(001)-oriented polar orthorhombic Hf0.5Zr0.5O2 (space group Pca2_1) between short-circuited oxygen-terminated RuO2(100) electrodes, 8 cation planes thick, ordered alloy, rutile RuO2 strained to fit the film, abrupt single-domain model, polarization counted from cubic fluorite, with 1/2 O added and 1/2 H added for each outermost cation at its top interface, polarized away from the top interface, at the interface that the polarization points away from / r2SCAN+rVV10 (remark: not checked against measurements; the film became distorted at an interface; the film reconstructed here) / contact density N/A for O(film)–O(electrode) pairs 2.5 per nm² / minimum separation between O atoms of the film and O atoms of the electrode 1.42 Å / average O(film)–O(electrode) contact distance 1.43 Å / areal density of O(film)–Ru(electrode) contacts 7.6 per nm² / length of the shortest contact between oxygen in the film and ruthenium in the electrode 1.83 Å / mean contact distance between the film's oxygen and the electrode's ruthenium atoms 1.99 Å